First-principles data

Crystal & Space group & Theory & Result \\
\hline
orthorhombic BaNiHfS$_{3}$ & Cmcm & r2SCAN & E$_{F}$-referenced center of mass of the occupied S 3p partial DOS -4.79 eV \\
SrLaTeSe & R3m & r2SCAN+rVV10 & E$_{F}$-referenced center of mass of the occupied Te 5p partial DOS -3.71 eV; per-atom electron population of the occupied Se(4p) states 4.9; E$_{F}$-referenced center of mass of the occupied Se 4p partial DOS -4.30 eV \\
Li3Cr2UTe6 & C2/m & r2SCAN+rVV10 & E$_{F}$-referenced center of mass of the occupied Te 5s partial DOS -11.44 eV; per-atom electron population of the occupied Te(5p) states 4.7; E$_{F}$-referenced center of mass of the occupied Te 5p partial DOS -3.06 eV \\
tetragonal AgGe$_{4}$Te$_{5}$ & I4/mmm & r2SCAN+rVV10 & E$_{F}$-referenced center of mass of the occupied Te 5s partial DOS -11.36 eV; per-atom electron population of the occupied Te(5p) states 4.2; E$_{F}$-referenced center of mass of the occupied Te 5p partial DOS -2.99 eV \\
orthorhombic Y$_{4}$SnCBi & Cmcm & r2SCAN & E$_{F}$-referenced center of mass of the occupied C 2p partial DOS -2.76 eV; per-atom electron population of the occupied Bi(6s) states 1.6; E$_{F}$-referenced center of mass of the occupied Bi 6s partial DOS -11.65 eV; per-atom electron population of the occupied Bi(6p) states 3.9; E$_{F}$-referenced center of mass of the occupied Bi 6p partial DOS -3.21 eV \\
orthorhombic Ac$_{3}$SiSe$_{2}$ & Immm & r2SCAN+rVV10 & E$_{F}$-referenced center of mass of the occupied Se 4p partial DOS -4.16 eV \\
monoclinic ordered AgTe$_{0.5}$Se$_{1.5}$ & Cc & r2SCAN+rVV10 & E$_{F}$-referenced center of mass of the occupied Se 4p partial DOS -3.42 eV \\
monoclinic Y$_{6}$As$_{3}$TeSe$_{2}$ & C2/m & r2SCAN+rVV10 & E$_{F}$-referenced center of mass of the occupied Te 5s partial DOS -12.79 eV; per-atom electron population of the occupied Te(5p) states 4.5; E$_{F}$-referenced center of mass of the occupied Te 5p partial DOS -4.37 eV; per-atom electron population of the occupied Se(4p) states 4.7; E$_{F}$-referenced center of mass of the occupied Se 4p partial DOS -4.79 eV \\